First-principles data

## an antiparallel bilayer of H-WTe2 on HfS2 in AbC BaB stacking, sites lettered from the bottom, anions in capitals, strained to a common lattice
rev-vdW-DF2 results
remark: not checked against measurements; rough, as the gap is nearly or fully closed; sensitive to the choice of valence shells
energy relative to AbC AcA stacking: 32.27 meV per unit cell
interlayer gap Δz between the interfacial atomic planes: 3.315 Å

## diffusion of the interstitial F along the (011) twin boundary in C54 TiSi₂, a shortest, c longest
RPBE results
remark: not checked against measurements; some host atoms leave their sites in the lowest form
minimum migration barrier over directions, relative to the bulk value: 0.83 eV
migration barrier in the easiest direction minus the bulk's, plus the segregation energy: -0.27 eV

## K_i in amorphous HfO₂, charge q = +1, average of all cells
DD-PBE0 on r²SCAN geometries results
remark: not checked against measurements; a learned potential made the glass; a lower path may be missing; may be too low, as a lower state was found
barrier for 10 Å migration out of its deepest site: 4.45 eV

## Ir(acac)(CO)2 adsorbed on Ir(111) precovered with 5.0 C2H5 per nm², 1.61 nm² cell, acac: acetylacetonate
RPBE//rev-vdW-DF2 results
remark: a rough estimate, and no saddle
adlayer penetration energy, referenced to the gas-phase molecule: 3.70 eV

## RuSi (space group Pm-3m), Ag on Si's site, rich limits set by the pure elements or spontaneous vacancies, ignoring other compounds
optB86b-vdW on r²SCAN geometries results
remark: not checked against measurements; may not be converged with the cell's size
solution energy of Ag under Ru-rich conditions, relative to bulk Ag: 1.53 eV
solution energy of Ag under Si-rich conditions, relative to bulk Ag: 2.13 eV

## (100) germanium with a 2×1 dimer reconstruction and every dimer atom singly H-terminated, etch step (*Ge)2(*GeH)Ge(OH) + H2O(g) → (*Ge)(*GeH)Ge(OH)2 + *GeH (H2O breaking the Ge-Ge back bond), 1.28 nm² supercell
transition-state theory on rev-vdW-DF2//r²SCAN+rVV10 results
remark: r2SCAN+rVV10 missed its lab check on barriers
log₁₀ of the barrier-crossing rate (s⁻¹ per free site) from the gas phase at 25 °C and 1 Torr: -16.6
log₁₀ of the barrier-crossing rate (s⁻¹ per free site) from the gas phase at 250 °C and 1 Torr: -8.8
log₁₀ of the barrier-crossing rate (s⁻¹ per free site) from the gas phase at 600 °C and 1 Torr: -4.6
log10 of the forward rate constant (s⁻¹) at 25 °C, starting from the adsorbed reactant: -13.9
log10 of the forward rate constant (s⁻¹) at 250 °C, starting from the adsorbed reactant: -3.3
log10 of the forward rate constant (s⁻¹) at 600 °C, starting from the adsorbed reactant: 2.4

## substitutional N on the O site in amorphous Ga-Zn-O (Ga:Zn = 2:1), mean for 7 sites with 2 gallium and 1 zinc next to the oxygen being replaced
HSE06 results
remark: a learned potential made the glass; not checked against measurements, and a related check on crystals missed; the RPA puts such levels lower in energy
(−/+) transition level below the conduction band: 1.34 eV

## threefold-coordinated Ge atom with one dangling bond and three Ge neighbours, near the interface between Al₂O₃ and Ge(001), 0.6 Å into the Ge from interface 2, the lower (001) face of Ge against Al2O3, total charge 0, reaction: Ge• + HF → Ge-F + H
r2SCAN results
remark: one path at one site in one model; the start was held apart, and is no minimum; the released atom ends up bonded, not free; more than one step, with one saddle converged; the path dips below its start; the products have a lower arrangement; only H's modes are counted, with one too many at the saddle; not checked against measurements
vibrational zero-point term in the forward activation barrier for ¹H: -0.062 eV
zero-point energy of the transition state minus that of the reactant state, with deuterium: -0.044 eV
ΔZPE‡_rev (H): -0.013 eV
ΔE_ZPE,rev (D): -0.009 eV
reaction ZPE change, products minus reactants, with ¹H: -0.048 eV
zero-point vibrational energy (ZPVE) correction to the energy of reaction, deuterium case: -0.034 eV

## hexagonal boron nitride, N-on-B antisite defect next to a Mg-for-B substitution, at the measured lattice, charge +2, spin 1/2, about C1 symmetry, nucleus: B with 3 N at 1.43 to 1.44 Å, 1.43 Å from the atom with the most spin
r²SCAN on HSE06 geometries results
¹¹B quadrupolar coupling constant C_Q: 3.77 MHz
Voronoi spin population of the atom: -0.006 electrons

## Ga₂O₃ in the amorphous phase, Ga atom (bonded to 5 O; to 4 O without the defect; 3.93 Å from the defect) at an O vacancy (charge +2; the missing O was bonded to 3 Ga; nearest metals Ga at 1.9 Å, Ga at 2.1 Å, Ga at 2.4 Å, Ga at 3.5 Å and Ga at 3.5 Å)
r2SCAN results
remark: not checked against measurements; a learned potential made the glass; without the cell's charged background, about 0.2 eV higher per unit of positive charge; with the core hole its sign may differ
Ga 1s binding energy shift without final-state effects, relative to the Ga average in the defect-free film: 0.19 eV
Ga 1s BE shift (initial state only, same atom, defective minus pristine): 0.26 eV

## a shorted capacitor of polar (Pca21) Hf0.5Zr0.5O2 (001) between RuAl(110) electrodes, 8 cation planes thick, ordered alloy, CsCl-type RuAl strained to fit the film, abrupt single-domain model, polarization counted from cubic fluorite, with 1 O removed for each outermost cation at its top interface, polarized away from the top interface, planes counted from the interface that the polarization points away from
r²SCAN+rVV10 results
remark: not checked against measurements
mean cation Bader charge q_Bader in cation plane 7: 2.66 e
mean cation Bader charge q_Bader in cation plane 8: 2.34 e

## CH₃CH(CH₃)NH₂ on the Co/Si-terminated (110) surface of CoSi₂
r²SCAN+rVV10//rev-vdW-DF2 results
remark: the same calculation in rev-vdW-DF2 missed its lab check on binding energies
adsorption free energy in the harmonic approximation at 200 °C and 10 Pa: -0.09 eV
adsorption free energy in the harmonic approximation at 300 °C and 10 Pa: 0.16 eV
adsorption free energy in the harmonic approximation at 400 °C and 10 Pa: 0.42 eV

## tetragonal hafnium silicate (HfSiO₄) (space group I4₁/amd), Ti-for-Hf substitution next to a N-for-O substitution, charge 0, spin 1/2, about Cs symmetry, nucleus: O with 1 Si at 1.62 Å and 2 Hf at 2.11 to 2.26 Å, 2.84 Å from the atom with the most spin, mean of 2 alike
r²SCAN on HSE06 geometries results
remark: in a test radical the isotropic part was over 25% off the all-electron value
isotropic hyperfine interaction with the oxygen-17 nucleus: -2.30 MHz
axial component of the ¹⁷O hyperfine tensor, (A∥ − A_iso)/2: -2.85 MHz

## (101) surface of α-cristobalite SiO₂ with 4.9 Q³ silanols/nm², band of the Hf-O stretch of OH bonded to Hf (mixed with the bend of OH bonded to Hf; the 2nd highest in wavenumber of 3 such; one mode per cell) at the reacting site before the step Hf-O-H* + TiCl4 → Hf-O-TiCl3* + HCl (earlier: HfCl4 binds at O-H and loses Cl as HCl, then H2O replaces the grafted group's Cl with OH, releasing HCl (three times)), 1.6 nm² supercell
PBEsol results
remark: not checked against measurements; less sure, as it couples to atoms that were held
IR band intensity per simulation cell (electric field along the surface normal): 1.0 km/mol

## amorphous gallium zinc oxide with an atomic Ga:Zn ratio of 1:2, O atom (of a hydroxyl; neighbours Zn at 1.93 Å (which has 4 O), Zn at 1.97 Å (3 O); H at 0.971 Å; 0.97 Å from the defect) at interstitial H (charge -1; as a hydroxyl; nearest metals Zn at 2.4 Å, Zn at 2.5 Å, Zn at 2.6 Å, Zn at 2.6 Å and Ga at 3.2 Å)
LAK on r²SCAN geometries results
remark: such values missed their lab check; a learned potential made the glass; metals trap two of the electrons, and in HSE06 such forms are almost never as stable as charge +1; includes a lasting rearrangement of the glass
¹⁷O quadrupole coupling constant (C_Q): -6.85 MHz
electric field gradient asymmetry parameter: 0.33

## ScSi(s) formation via ScI₃(g) + 5/6 Si₃H₈(g) → ScSi(s) + 3/2 SiI₂(g) + 10/3 H₂(g)
ωB97M-V with measured sublimation enthalpies and rev-vdW-DF2's formation energy of the solid results
remark: this method missed its lab check
enthalpy of reaction at 298 K: 1.74 eV